Computed values

## As vacancy in the interfacial region between HfO$_{2}$ and the Ga-terminated GaAs(001) substrate, site 7.6 Å inside GaAs from interface 1, where the upper (001) face of GaAs, terminated by cations, meets HfO$_{2}$, with 4 Ga nearest neighbours
HSE06 results
remark: one site in one model; one charge is only metastable; this method missed its lab check
vertical charge transition level above the GaAs VBM (charge +3 → +2): 0.42 eV
structural relaxation energy after vertical charging, q = +3 to q = +2: 0.43 eV
vertical charge transition level above the GaAs VBM (charge +2 → +3): -0.50 eV
structural relaxation energy after vertical charging, q = +2 to q = +3: 0.49 eV
mass-weighted displacement ΔQ between charge states +3 and +2: 5.1 amu^½ Å

## Ga-site vacancy near the interface of Al$_{2}$O$_{3}$ on GaAs(001) terminated by Ga, site 3.2 Å inside GaAs from interface 1, where the upper (001) face of GaAs, terminated by cations, meets Al$_{2}$O$_{3}$, with 4 As nearest neighbours
HSE06 results
remark: one site in one model; a metastable level; includes a wider rearrangement of the stack; the defect moves or rebonds away from this site; not converged with the cell's size; this method missed its lab check
vertical charge transition level above the GaAs VBM (charge +3 → +2): 0.60 eV
structural relaxation energy after vertical charging, q = +3 to q = +2: 0.28 eV
vertical charge transition level above the GaAs VBM (charge +2 → +3): 0.00 eV
structural relaxation energy after vertical charging, q = +2 to q = +3: 0.32 eV
mass-weighted displacement ΔQ between charge states +3 and +2: 3.8 amu^½ Å